DFT results

| Compound | Symmetry | System | Method | Remark | Result | measured |
|---|---|---|---|---|---|---|
| LiCu$_{2}$BiS$_{4}$ | I$\bar{4}$2m, tetragonal | - | DFT (PBEsol) | - | isotropic aggregate V$_{S}$ 1.761 km s⁻¹; Debye temperature from elastic constants 216.7 K | - |
| B$_{3}$P$_{2}$N | P3m1, trigonal | - | DFT (PBEsol) | - | C$_{33}$ 526.6 GPa; C$_{44}$ 152.8 GPa; polycrystalline Poisson's ratio ν (Hill average) 0.210; theoretical Vickers hardness (H$_{v}$, empirical model) 21.53 GPa; longitudinal wave velocity of the polycrystalline aggregate 11.18 km s⁻¹; isotropic aggregate V$_{S}$ 6.776 km s⁻¹ | - |
| Mg$_{2}$ScSn | P4/mmm, tetragonal | under 6 GPa pressure | BEEF-vdW | - | lowest optical-branch frequency at the BZ center (negative for an imaginary mode) 158.1 1/cm | - |
| PbSi$_{5}$C$_{2}$ | Amm2, orthorhombic | - | PET-OMAD-S (machine-learned potential) | - | lowest optical-branch frequency at the BZ center (negative for an imaginary mode) 72.49 1/cm | - |
| Cd$_{2}$Mg$_{2}$STe$_{2}$Se | Amm2, orthorhombic | - | HSE06 hybrid DFT | - | calculated minimum direct band gap 1.971 eV | - |
| Ti$_{3}$O | R$\bar{3}$c, rhombohedral | using the Zr$_{3}$O cell parameters | PET-MAD-S 1.6 (machine-learned potential) | without LO-TO splitting | ω$_{max}$(Γ) 291 1/cm | - |
| rocksalt barium selenide | Fm$\bar{3}$m, cubic | - | B3LYP | - | calculated minimum direct band gap 3.503 eV | smallest direct gap = 3.66 eV (NaCl type, single crystal, 2 K, direct gap at X point) |
| YTlGeI6 | P312 | - | r²SCAN+SOC | - | mean atomic volume 44 Å³/atom | - |